DFT results

SrCa3Mg4Si8O24 [P2, monoclinic] was studied in DFT (r2SCAN), where its avg. Bader vol. (Sr) equals 15.3 Å3, its avg. Bader vol. (Ca) equals 11.7 Å3, its avg. Bader vol. (Mg) equals 4.6 Å3, its avg. Bader vol. (Si) equals 2.8 Å3 and its avg. Bader vol. (O) equals 14.7 Å3. RhIrPd2 [R3m] was studied in DFT (r2SCAN), where its avg. Bader vol. (Rh) equals 13.8 Å3, its avg. Bader vol. (Ir) equals 15.0 Å3 and its avg. Bader vol. (Pd) equals 14.4 Å3.